First-principles data

Within HSE03, Co2PdSn4 in R-3m (+0.75% biaxial strain in the (0001) plane) is found to have an average volume per atom of 18.8 Å3/atom.

Ta2W2O11 in R-3m was studied in MACE-MPA-0+D3(BJ) (machine-learned potential), where its average volume per atom equals 16.4 Å3/atom.

Within PET-OMat-S (machine-learned potential), ordered Mg0.5Zn0.5Se in P-4m2 is found to have an average volume per atom of 25.3 Å3/atom.

MgZn4S4Se in R3m (biaxial ε∥ = +1%, (0001) plane) was studied in PET-OMat-S (machine-learned potential), where its average volume per atom equals 21.7 Å3/atom.